Calculated properties

Crystal & Case & Theory & Remark & Reaction energy for separately adsorbed reactants and products [eV] \\
\hline
the reaction AlH(CH3)2* → AlH(CH3)* + CH3* on Al/Ni-terminated NiAl(110) precovered with 1.2 iPr-amd per nm² & 1.64 nm² cell, iPr-amd: N,N'-diisopropylacetamidinate & RPBE//rev-vdW-DF2 & this method puts whole depositions too far uphill & 0.26 \\
step Al(N,N'-dimethylacetamidinate)* → Al* + N,N'-dimethylacetamidinate* on Co(0001) & Me-amd: N,N'-dimethylacetamidinate & optB88-vdW//rev-vdW-DF2 & this method puts whole depositions too far uphill & 0.87 \\